- Ag8BaS5 in P21/m: r²SCAN nearest neighbours (Ag–S) 2.43 Å, nearest neighbours (Ba–S) 3.16 Å
- GaMg2SrZn in I4mm: r²SCAN shear modulus 15.8 GPa, Young's modulus 42.1 GPa, Poisson ratio 0.33, density 3.74 g/cm³, hydrostatic bulk modulus 42.0 GPa, universal anisotropy index 4.0
- Ir2Se5Sn in P2/m: r2SCAN+rVV10 mean Bader charge (Sn) 1.11 e, mean Bader charge (Ir) 0.11 e, mean Bader charge (Se) -0.27 e
- maricite NaNiPO4 in Pnma: r2SCAN+U electron mass (along a) 10 m_e, electron mass (along c) 18 m_e